Calculated properties

single gas-phase pair of neutral Ne and Ir atoms, lowest electronic state found, relative to the separate atoms | scalar-relativistic MP2 (remark: not checked against measurements) | interaction energy (0.7 Å apart): 352.6 eV | interaction energy (0.8 Å apart): 213.0 eV
amorphous InGaZnO4 of low density (5.53 g/cm³), In atom (bonded to 6 O; to 5 O without the defect; 2.70 Å from the defect) at interstitial H (charge -1; as a hydroxyl; nearest metals In at 2.5 Å, In at 2.7 Å, Zn at 2.7 Å, In at 2.7 Å and In at 2.9 Å) | HSE06 on r2SCAN geometries (remark: such values missed their lab check, which had only other elements; a learned potential made the glass; metals trap two of the electrons, and in HSE06 such forms are almost never as stable as charge +1; includes a lasting rearrangement of the glass) | quadrupole coupling C_Q of ¹¹⁵In: -212 MHz
ruthenium (Ru) [P6_3/mmc], interstitial hydrogen at the prism-plane ⟨a⟩-type edge dislocation, Burgers vector 1/3⟨11-20⟩, line along [0001], glide plane (1-100), one defect per 8.5 Å of line | r2SCAN on PBEsol geometries (remark: this method missed its lab check in other metals) | binding energy to the dislocation (positive if they attract): 0.41 eV
4H-silicon carbide, complex of a Si vacancy and a N substitutional on C, 4H polytype, charge -1, Cs symmetry, atom: the defect's N, with 3 Si as neighbours | PBEsol at r2SCAN's lattice | single-atom (Einstein) wavenumber (stiffest axis, with all other atoms held): 753 cm-1